According to r2SCAN+U, Fe3BO6 (space group Pnma) has a calculated least direct gap of 2.19 eV.
At the r²SCAN level, BaCdAsF (space group P4/nmm, no. 129) shows a calculated least direct gap of 1.31 eV.